DFT results

bare Ru(0001) surface, reaction [CH3S]* + Ru(EtCp)2 → EtCp* + [CH3S]Ru(EtCp) (Ru(EtCp)2 = bis(ethylcyclopentadienyl)ruthenium) at a full inhibitor layer of methanethiol (bound by MeSH → CH3S* + ½ H2; 6.3 per nm²), less one molecule per cell,, 1.57 nm² supercell
functional: rev-vdW-DF2//r2SCAN+rVV10
remark: not checked against measurements
reaction energy (from the separated reactants to the separated products): 3.73 eV

the reaction MoO(OH)Cl2* + H* → MoOCl2* + H2O* on Mo(111)
functional: optB88-vdW//rev-vdW-DF2
remark: this method puts whole depositions too far uphill
reaction energy (each species adsorbed separately): 0.98 eV